First-principles data

When a neutral hafnium vacancy (V_Hf) in ordered Hf₀.₄Zr₀.₆N (C2/m, no. 12) (30-atom supercell) is calculated with DFT-PBEsol, the density of states within about 0.4 eV of the Fermi energy is 0.254 states/eV per atom.
When LaRu₃C₂ (P6/mmm, no. 191) is calculated with DFT-PBE, the density of states within about 0.4 eV of the Fermi energy is 0.399 states/eV per atom.
We ran DFT-r2SCAN on zirconium replacing titanium (Zr_Ti) (site 2 of 4) in Ti₇CN₆ (R-3m, no. 166) (with 14.3% zirconium) and found that its density of states within about 0.4 eV of the Fermi energy is 0.380 states/eV per atom.
When a neutral Zr vacancy in HfZrS3Te (P3m1) (24-atom cell) is calculated with optB88-vdW, the density of states within about 0.4 eV of the Fermi energy is 0.209 states/eV per atom.
When tantalum replacing hafnium (Ta_Hf) in C14 HfAl₂ (P6₃/mmc, no. 194) (substituted fraction x = 1/12) is calculated with DFT-r2SCAN, the density of states within about 0.4 eV of the Fermi energy is 0.310 states/eV per atom.
When P substituting for N (site 1 of 3) in Hf3Ti2N5 (C2/m) (1 in 15) is calculated with DFT-PBEsol, the density of states within about 0.4 eV of the Fermi energy is 0.386 states/eV per atom.
We ran DFT-PBEsol on tin replacing niobium (Sn_Nb) (next to 3 C and 3 N) in Hf₄Nb₂CN₅ (P3m1, no. 156) (with 25% tin) and found that its density of states within about 0.4 eV of the Fermi energy is 0.273 states/eV per atom.
We ran DFT (LDA) on nitrogen replacing carbon (N_C) in Ti₃C₂F (P-4m2, no. 115) (with 25% nitrogen) and found that its density of states within about 0.4 eV of the Fermi energy is 0.759 states/eV per atom.
When bismuth replacing tin (Bi_Sn) in ordered Sn₀.₁₂₅Si₀.₃₇₅Ge₀.₅ (P3m1, no. 156) (substituted fraction x = 1/4) is calculated with DFT-PBEsol, the density of states within about 0.4 eV of the Fermi energy is 0.154 states/eV per atom.
When phosphorus replacing carbon (P_C) (3-fold site) in SnSi₂CGe₂ (P1, no. 1) (substituted fraction x = 1/6) is calculated with DFT-PBEsol, the density of states within about 0.4 eV of the Fermi energy is 0.185 states/eV per atom.
When germanium replacing silicon (Ge_Si) (site 3 of 4) in TiTaSi₄ (Amm2, no. 38) (with 25% germanium) is calculated with r2SCAN+SOC, the density of states within about 0.4 eV of the Fermi energy is 0.404 states/eV per atom.
We ran DFT (LDA) on Ti (titanium) (Fm-3m, no. 225) and found that its density of states within about 0.4 eV of the Fermi energy is 1.725 states/eV per atom.
When AgLiTcCl₆ (R3, no. 146) is calculated with DFT-PBEsol (remark: doubtful), the density of states within about 0.4 eV of the Fermi energy is 0.806 states/eV per atom.
When scandium replacing titanium (Sc_Ti) (next to 5 Ge, 5 Si and 4 Ti) in TiGeSi (P2, no. 3) (with 25% scandium) is calculated with DFT-r2SCAN, the density of states within about 0.4 eV of the Fermi energy is 0.406 states/eV per atom.
We ran r2SCAN+rVV10 on ordered Ta₀.₈Nb₀.₂C (R-3m, no. 166) and found that its density of states within about 0.4 eV of the Fermi energy is 0.320 states/eV per atom.
We ran DFT-PBE on hafnium replacing yttrium (Hf_Y) in La₃YAs₄ (I4/mmm, no. 139) (substituted fraction x = 1/4) and found that its density of states within about 0.4 eV of the Fermi energy is 0.143 states/eV per atom.